Calculated properties

Formula & System & Theory & Remark & Ground-state Bader charge of Mo [e] & Final-state partial charge on Mo from Bader analysis, including the charge of the core hole [e] \\
\hline
Mo(110), with half a layer of O in threefold hollows (2×1) & surface Mo atom (bonded to H, 2 O and 10 Mo, and to As of the adsorbate; 1.0 Å below the adsorbate-free surface's top heavy atom) beside reacted AsH3 (split into AsH (on Mo) and 2 × H (on Mo)), coverage 0.89 per nm² & r2SCAN on r2SCAN+rVV10 geometries & other products may be lower & 0.71 & 0.24 \\